cubic Laves phase ZrZn2, indium substituting for zinc (In_Zn), 1 of 16 replaced by r2SCAN+rVV10 -> energy of substitution 0.0 eV
hexacelsian (BaAl2Si2O8) (P-3), germanium substituting for silicon (Ge_Si), 1 of 6 replaced by SevenNet-l3i5+D3(BJ) (machine-learned potential) -> energy of substitution 3.7 eV
H4FeMnO4 (P2/m), aluminum substituting for manganese (Al_Mn), 1 of 4 replaced by DFT-LDA (remark: not the ground state; doubtful: it includes the strain energy of another functional's geometry) -> energy of substitution -3.8 eV
Ga4Te3S (P3m1), bismuth substituting for sulfur (Bi_S), 1 of 4 replaced by PBE+D3(BJ) -> energy of substitution 1.5 eV
K2PdCl4 (potassium palladium chloride) (P4/mmm), antimony substituting for palladium (Sb_Pd), 1 of 4 replaced by GGA-PBEsol -> energy of substitution 0.2 eV
HfZr2CN2 (P-3m1), phosphorus substituting for carbon (P_C), 1 of 4 replaced by GGA-PBEsol -> energy of substitution 1.2 eV
In2GaAl2Sb5 (indium gallium aluminum antimonide) (Cm), cadmium substituting for indium (Cd_In), 1 of 6 replaced by r2SCAN meta-GGA (remark: doubtful) -> energy of substitution 0.6 eV
Cd4Zn2S3Se3 (P3m1), bromine substituting for sulfur (Br_S) (next to 1 Cd and 3 Zn), 1 of 9 replaced by PET-OMat-S (machine-learned potential) -> energy of substitution 0.2 eV
ZrCl3 (P63/mcm), Sn substituting for Zr, 1 in 6 by r2SCAN+D3(BJ) -> energy of substitution 2.7 eV
WMoSeTe3 (P3m1), iodine substituting for tellurium (I_Te) (site 2 of 3), 1 of 12 replaced by SevenNet-0 (machine-learned potential) (remark: doubtful: it includes the strain energy of another functional's geometry) -> energy of substitution 0.3 eV
InGaP2 (indium gallium phosphide) (R3m), tin substituting for indium (Sn_In) (site 1 of 2), 1 of 8 replaced by GGA-PBEsol -> energy of substitution 1.0 eV
SnSi3C4 (P3m1), Sc substituting for Sn, under +1.5% of biaxial strain in the (0001) plane (on the ordered crystal's own axes), 1 in 4 by GGA-PBE (remark: doubtful) -> energy of substitution -0.9 eV